First-principles data

Compound; System; Theory; Remark; Result
amorphous InGaZnO4 of low density (5.24 g/cm³); "Ga atom (bonded to 3 O and 1 H; to 4 O without the defect; 1.80 Å from the defect) at an O vacancy holding one H (charge +1; as H on metal; the missing O was bonded to 2 Ga and 1 Zn; nearest metals Ga at 1.8 Å, Ga at 1.9 Å, Zn at 2.6 Å, Zn at 3.0 Å and Zn at 3.2 Å)"; r²SCAN; "not checked against measurements; a learned potential made the glass; without the cell's charged background, about 0.2 eV higher per unit of positive charge; with the core hole its sign may differ"; "initial-state Ga 1s binding-energy shift (relative to its element's mean in the defect-free film) 0.78 eV; initial-state Ga 1s binding-energy shift (relative to the same atom without the defect) 0.86 eV"
non-crystalline SiO2 with 4.1 surface OH groups per square nanometer; "reaction O-H* + HfCp(NMe2)3 → O-Hf(C5H5)(NMe2)2* + HNMe2 (HfCp(NMe2)3 = (cyclopentadienyl)tris(dimethylamido)hafnium) at a full inhibitor layer of benzotriazole (bound by benzotriazole + OH* → C6H4N3* + H2O; 2.1 per nm²), A = 1.45 nm² per cell"; rev-vdW-DF2//r2SCAN+rVV10; "not checked against measurements; one patch of a glass that a learned potential made; the slab has a lower form"; "reaction energy (from the separated reactants to the adsorbed products) -1.49 eV; reaction energy (from the separated reactants to the separated products) -1.19 eV"